First-principles data

Crystal; Symmetry; Case; Functional; Remark; CBM depth below vacuum [eV]; measured
(001)-oriented BaTeS3 surface; Pnma, orthorhombic; 5.5 Å thick film; r²SCAN; -; 2.65; -
(110)-oriented CaY2Se4 surface; Imma, orthorhombic; 5.8 Å thick film; HSEsol+SOC; -; 3.03; -
ZrSnSe4; P2/c, monoclinic; 2D sheet, 2 layers thick; HSEsol; doubtful: this k-mesh is coarse for a metal; 5.52; -
CdTe; Pnma; (010) surface, 9.5 Å film; HSE; -; 3.32; CdTe (zinc blende, F-43m): electron affinity = 4.28 eV (300 K)
(010)-oriented CaZrO3 surface; Cmcm, orthorhombic; 20.7 Å thick film; HISS; -; 1.07; -
Ca2BiF; P21/c; (001) surface, 13.8 Å film; GGA-PBEsol; -; 2.35; -
(100)-oriented KAg2SbSe4 surface; I-42m, tetragonal; 7.0 Å thick film; r²SCAN; -; 4.04; -
(100)-oriented Zr2PdSe6 surface; C2/m, monoclinic; 9.9 Å thick film; BEEF-vdW; -; 5.12; -
(001)-oriented ZnO surface; Pnma, orthorhombic; 13.0 Å thick film; HLE16; -; 4.02; ZnO (wurtzite, P63mc): electron affinity = 4.57 eV (298 K)
(001)-oriented BiAlO3 surface; Pcca, orthorhombic; 4.9 Å thick film; r²SCAN+D4; -; 2.41; -
InGaSe3; C2/m, monoclinic; 2D sheet, number of layers: 1; rVV10; -; 5.21; -
(100)-oriented AgZn2GaS4 surface; I-42m, tetragonal; 5.5 Å thick film; GGA-PBEsol; -; 4.28; -